First-principles data

## willemite-II Si3N4 in I-43d
SevenNet-0 (machine-learned potential) results
E − E(P31c): 91.83 meV atom⁻¹

## Sn3N4 in I-43d, no. 220
DFT-PBE results
remark: doubtful: it includes the strain energy of another functional's geometry
E − E(P31c): 20.25 meV atom⁻¹